Simulation summary

DFT-r2SCAN gives an O vacancy plus added H and F near the interface between amorphous HfO$_2$ and the amorphous SiO$_2$ beneath it (z = 0.3 Å into amorphous HfO$_2$, with z = 0 at interface 1) (remark: one site in one model; a metastable level in HSE06; the same calculation in HSE06 missed its lab check) a (-1/-2) charge transition level above the VBM of amorphous HfO$_2$ of 3.34 eV.

DFT-r2SCAN gives an O vacancy with added 2 H near the interface of amorphous HfO2 on amorphous Al2O3 (0.1 Å into the amorphous Al2O3 from interface 1) (remark: one site in one model; a metastable level in HSE06; the passivant doesn't stay bonded at the defect; includes a wider rearrangement of the stack; the same calculation in HSE06 missed its lab check) a (+4/+3) charge transition level above the VBM of amorphous HfO$_2$ of 4.10 eV and a (+3/+2) charge transition level above the VBM of amorphous HfO$_2$ of 0.56 eV.